Calculated properties

ordered HgS₀.₅Te₀.₅ (space group P4̄m2), ε_biax = +2% in the (001) plane by HSE06 hybrid DFT → computed band gap 0.0 eV
PtAl₅ (space group I4/mcm) by HSEsol → volume 17 Å³ per atom
ordered ZnSn₀.₅Si₀.₅Sb₁.₅P₀.₅ (space group P1) by GGA-PBEsol → shear modulus (Hill average) 30.65 GPa, Young's modulus (Hill average) 78.03 GPa, highest zone-centre vibration of the computed cell 408.9 cm⁻¹, energy of mixing from Zn2SnSiP4 and Zn2SnSiSb4 in the I-4 structure 22.11 meV/atom, Poisson's ratio (Hill average) 0.273, longitudinal speed of sound in a polycrystal 4.318 km/s
Cu₂ZnGeTe₄ (space group I4̄2m), uniaxial [100] strain of -1.5% by GGA-PBEsol (remark: without LO-TO splitting) → highest zone-center phonon frequency 222 cm⁻¹
V₆SnSb (space group Pm3̄) by HSE06 hybrid DFT → formation energy -0.3 eV per atom
ordered Mg₀.₂₅Cd₀.₅Hg₀.₂₅S₀.₂₅Se₀.₇₅ (space group Pm) by GGA-PBEsol → hole mass (harmonic mean over directions) 0.185 m_e, shear modulus (Hill average) 15.32 GPa, Young's modulus (Hill average) 41.89 GPa, highest zone-centre vibration of the computed cell 312.7 cm⁻¹, energy of mixing from Cd3HgSSe3 and Mg3HgSSe3 in the Amm2 structure 0.363 meV/atom, Poisson's ratio (Hill average) 0.367
TiVB4 (space group P6/mmm), 2 + 2 superlattice by GGA-PBEsol → computed band gap 0.0 eV
TaRu₂Si (space group P4/mmm) by PET-OMAD-S (machine-learned potential) → volume 14 Å³ per atom
antiperovskite Mg₃NBi, pressure: 5 GPa by r2SCAN meta-GGA → computed band gap 1.3 eV
ordered Cd₂Sn₀.₅Ge₀.₅O₄ (space group C2/m), ε_biax = +0.5% in the (010) plane by HSE06 hybrid DFT → computed smallest direct gap 1.880 eV, energy relative to the unstrained cell 0.446 meV/atom, mean in-plane stress, positive in tension 1.076 GPa
Ba₂HFCl₂ (space group P4̄m2) by optB88-vdW → volume 23 Å³ per atom
CuIn₂AsSe₂ (space group I4̄m2), ε_biax = -1.5% in the (001) plane by PBEsol+SOC (remark: without LO-TO splitting) → highest zone-center phonon frequency 225 cm⁻¹